DFT results

[r²SCAN+rVV10] Mo(110), with half a layer of O in threefold hollows (2×1), surface Mo atom (bonded to O and 10 Mo, and to N of the adsorbate; 0.9 Å below the adsorbate-free surface's top heavy atom; one of 2 alike) beside intact adsorbed Hf(NMe2)4, coverage 0.89 per nm² (remark: partly dissociated, with a bond stretched by over 18%; at best metastable, as a reacted form is lower): d(Mo–O) = 2.22 Å, shortest Mo-Mo bond distance = 2.56 Å, d_max(Mo–Mo) = 3.32 Å, d(Mo–N_ads) = 2.30 Å